First-principles data

With r²SCAN+rVV10, we obtain for a surface O atom (bonded to Ga and In, and to In of the adsorbate; 0.2 Å below the adsorbate-free surface's top heavy atom) beside intact adsorbed InCl3 on bare amorphous InGaZnO4 (coverage 0.86 per nm²) (remark: one small patch, and a learned potential made the glass) a d_O-Ga of 1.81 Å, a d_O-In of 2.08 Å and a length of the O-In bond to the adsorbed species of 2.11 Å.
With RPBE, we obtain for CoSi2 (space group Fm-3m) (fluorite phase, compressive loading parallel to [111], uniaxial stress condition) (remark: not checked against measurements; in r2SCAN an instability sets in before the peak) an ideal strength in compression (first peak of true stress vs. strain) of 53.5 GPa and an engineering compressive strain at the ideal compressive strength of 18 %.
Calculations on intact adsorbed acetic acid on clean (-111)-oriented monoclinic ZrO2 surface (at a coverage of 0.75/nm²) with r²SCAN on r²SCAN+rVV10 geometries (remark: at best metastable, as a reacted form is lower) yield a vacuum-level shift upon adsorption (vs. the adsorbate-free surface) of -0.24 eV.
Calculations on an ordered monolayer of the alcohol C4H10O (R-OH → RO* + ½ H2, R = butyl) on clean Co(0001) (grafting density 4.76 molecules/nm², 1 per simulation cell) with optB88-vdW on rev-vdW-DF2 geometries (remark: not checked against measurements; uncertain by about 0.2 μB) yield an adsorbate-induced shift in the spin moment of the FM slab of -0.1 μB per molecule.
Calculations on oxygen vacancy with incorporated hydrogen near the interface of amorphous SiO2 on amorphous InGaZnO4, model 2 (in the amorphous InGaZnO4, 3.2 Å away from interface 1) with HISS (remark: one site in one model; the glass itself may hold the carrier; the passivant doesn't stay bonded at the defect; includes a wider rearrangement of the stack; an unsure charge correction; the same calculation in HSE06 missed its lab check) yield a +3/+1 trap level above the valence band edge of amorphous InGaZnO4 of 3.15 eV.
With ωB97M-V//ωB97X-D3(BJ), we obtain for anion dissociation (HfCl4(OH2)⁻ → HfCl3(OH2)⁻ + Cl, gas phase) (remark: not checked against measurements) a dissociation energy at 0 K of 5.00 eV.
With DFT-HSE06, we obtain for a Hf_W center in 2H-WS2 (remark: spin-orbit coupling matters here, and is left out; less sure for a partly filled d or f shell) an acceptor ionization energy (-/0) of 0.22 eV, a transition level ε(-/0) measured down from the CBM of 1.37 eV, a transition level ε(2-/-) measured from the VBM of 0.77 eV and a transition level ε(2-/-) measured down from the CBM of 0.82 eV.
Calculations on the reaction SiHCl3(g) → SiHCl2* + Cl* (dissociative adsorption) at the two atoms of one dimer (bare Si and bare Si) on otherwise Cl-passivated Si(001)-2×1 surface (periodic surface cell, 2.36 nm²) with HSE06-D3(BJ)//r²SCAN+rVV10 with a ωB97M-V cluster correction (remark: r2SCAN+rVV10 missed its lab check on barriers) yield a ΔE‡ (from the adsorbed state) of 0.40 eV, a transition state energy with respect to the isolated reactants of -0.36 eV, a reverse barrier height Eb,rev of 1.88 eV and a max(Ej − Ei) over all states i and later states j of the reaction path of 0.40 eV.